| Crystal | Symmetry | Theory | C11 [GPa] | C12 [GPa] | C13 [GPa] | C22 [GPa] | C23 [GPa] | C33 [GPa] |
|---|---|---|---|---|---|---|---|---|
| SrB2Se6 | Cmc21 | r²SCAN+rVV10 | 41.5 | 34.5 | 16.8 | 57.0 | 15.5 | 32.9 |